Cs5CuO2Te (space group P4/mmm), at 0.5 GPa; TPSSh; theoretical minimum vertical band gap: 1.800 eV